{"formula": "baddeleyite (ZrO2)", "case": "As_O, threefold O site, charge +5, As relaxed off the site, like an interstitial beside a vacancy", "xc": "GGA-PBEsol", "on-site spring constant k_min of arsenic in the most compliant direction [eV/Å²]": 15.4, "on-site force constant of As along the intermediate principal axis [eV/Å²]": 19.9, "on-site IFC of As (stiffest axis) [eV/Å²]": 37.2}